crystal  space group  theory  ΔEf [eV per atom]
monoclinic Hg₂O₄N  P2₁/c  r2SCAN+rVV10  -0.43